First-principles data

non-crystalline In-Zn oxide of metal composition In:Zn = 1:5, Zn atom (neighbours O at 1.94, 1.97, 1.97 and 1.99 Å; nearest metal Zn at 2.76 Å; 2.33 Å from the defect) at interstitial H (charge +1; as a hydroxyl; nearest metals Zn at 2.3 Å, Zn at 2.3 Å, Zn at 2.6 Å, Zn at 2.6 Å and Zn at 2.7 Å) / r²SCAN ΔSCF (remark: not checked against measurements; a learned potential made the glass; without the cell's charged background, about 0.2 eV higher per unit of positive charge) / EB(Zn 2p) − ⟨EB(Zn 2p, defect-free film)⟩: -0.23 eV
amorphous oxide with a metal composition of In:Ga:Zn = 2:3:1, Zn atom (neighbours O at 1.85, 1.96 and 2.04 Å; H at 1.65 Å; nearest metal Zn at 2.68 Å; 1.65 Å from the defect) at an O vacancy holding one H (charge +1; as H on metal; the missing O was bonded to 1 In, 1 Ga and 2 Zn; nearest metals Zn at 1.9 Å, Zn at 2.0 Å, Ga at 2.1 Å, In at 2.4 Å and In at 3.3 Å) / HSE06 ΔSCF on r²SCAN geometries (remark: not checked against measurements; a learned potential made the glass; without the cell's charged background, about 0.2 eV higher per unit of positive charge) / EB(Zn 2p) − ⟨EB(Zn 2p, defect-free film)⟩: 0.21 eV